Calculated properties

| formula | space group | case | functional | remark | result |
|---|---|---|---|---|---|
| O vacancy near the a-Al2O3/c-In2O3(001) (bixbyite) interface | - | distance to interface 2 = 1.1 Å, in a-Al2O3, nearest neighbors 3 × Al, 1 × In | HSE06 hybrid DFT | one site in one model; one charge is only metastable; a nearby site is lower; a lower state of another sort isn't counted; not converged with the cell's size; a lower structure may be missing; this method missed its lab check; includes rebonding | configuration coordinate displacement ΔQ for the +2/0 transition 15.8 amu^½ Å |
| low quartz (silicon dioxide) | - | P–H complex (P_Si–H_i), spin state with total moment 1 μB for defect charge -1 and 0 μB for defect charge -2, metastable form of the defect at charge -1 | DD-r2SCAN | one charge is never the lowest (negative U); the pair isn't bound at some charges | configuration coordinate displacement ΔQ for the -1/-2 transition 3.91 amu^½ Å; largest single-atom relaxation between charge states -1 and -2 0.36 Å |
| α-gallium(III) nitride | - | P–vacancy complex (PN–VN), net spin moment: 1 μB for charge +2, 0 μB for charge +1 | HISS | one charge is never the lowest (negative U) | configuration coordinate displacement ΔQ for the +2/+1 transition 3.43 amu^½ Å; largest single-atom relaxation between charge states +2 and +1 0.25 Å |
| cubic boron nitride | F-43m | C-for-B substitution (CB), net spin moment: 0 μB for charge +1, 1 μB for charge 0 | HSE06 hybrid DFT | one charge is never the lowest (negative U) | configuration coordinate displacement ΔQ for the +1/0 transition 1.64 amu^½ Å; largest single-atom relaxation between charge states +1 and 0 0.31 Å |